First-principles data

PBEsol+DMFT run on Fe5Si in P-3m1, (10-10) surface, 6.8 Å film finished: calculated band gap = 0.00 eV
PBEsol run on ZnPtSrBa in R3m finished: C33 = 23.89 GPa, C44 = 5.02 GPa, Poisson's ratio (Hill) = 0.331, vL (polycrystal) = 2.421 km/s, transverse wave speed cT in a polycrystalline solid = 1.217 km/s, elastic Debye temperature θD = 125.8 K
r2SCAN run on Sr3STeSe in P2/m finished: calculated band gap = 2.29 eV
PBEsol run on RhRbCs3O4 in Cm (remark: doubtful) finished: hole effective mass mh* harmonically averaged over directions = 2.626 m₀
HSEsol run on GaBaGe in P6_3/mmc, Ca at the Ba position (Ca_Ba) (site 2 of 2), 1-in-12 replacement finished: average DOS within approximately ±0.4 eV of the Fermi level = 0.363 states/eV per atom
optB88-vdW run on AlGaNSb in Cc, (010) slab, 11.2 Å thin film finished: valence band maximum below the vacuum level = 4.67 eV
HSE12s run on TlBeSbCl6 in P3, isolated sheet, 2 layers thick finished: electron band mass = 6.22 m₀
HSE12s run on NiRuSi in Pnma, (100) slab, 8.2 Å thin film finished: average DOS within approximately ±0.2 eV of the Fermi level = 0.606 states/eV per atom